Computed values

Within a learned potential (on structures that it relaxed and DFT didn't), orthorhombic MgCd2ZnO4 in Imma (ion: O, by: vacancy, directions: 3) is found to have a migration barrier for O by vacancies in all three directions, by a learned potential of 1.67 eV.
Bi2NiO4 in P42/mbc (ion: O, by: vacancy, directions: 3) was studied in a learned potential (on structures that it relaxed and DFT didn't) (remark: here with no correction for the supercell's size), where its migration barrier for O by vacancies in all three directions, by a learned potential equals 0.95 eV.
Within a learned potential (on structures that it relaxed and DFT didn't), LiNbO3-type PbZnO3 (ion: O, by: vacancy, directions: 3) is found to have a migration barrier for O by vacancies in all three directions, by a learned potential of 0.77 eV.
orthorhombic LaYO3 in Pnma (ion: O, by: vacancy, directions: 3) was studied in a learned potential (on structures that it relaxed and DFT didn't), where its migration barrier for O by vacancies in all three directions, by a learned potential equals 0.57 eV.
hexagonal La2O3 in P-3m1 (ion: O, by: vacancy, directions: 3) was studied in a learned potential (on structures that it relaxed and DFT didn't), where its migration barrier for O by vacancies in all three directions, by a learned potential equals 0.90 eV.